Simulation summary

transition-state theory on r²SCAN+rVV10 predicts that a single F adatom on Ru(0001) (remark: this method missed its lab check on barriers; the program warned about an electronic state; only a scale, as the barrier is under 3 kT) has a rate per path of hopping in the easiest direction (100 °C) of 1.8e+11 s⁻¹, a rate per path of hopping in the easiest direction (250 °C) of 4.2e+11 s⁻¹ and a rate per path of hopping in the easiest direction (400 °C) of 6.7e+11 s⁻¹.
transition-state theory on RPBE with r²SCAN+rVV10's prefactor gives a single W adatom on Nb(1 ML, pseudomorphic)/Mo(110) (remark: not checked against measurements; the added element's arrangement is assumed) a rate per path of hopping in the easiest direction (25 °C) of 150000 s⁻¹, a rate per path of hopping in the easiest direction (100 °C) of 3.8e+06 s⁻¹, a rate per path of hopping in the easiest direction (250 °C) of 1.5e+08 s⁻¹ and a rate per path of hopping in the easiest direction (400 °C) of 1.1e+09 s⁻¹.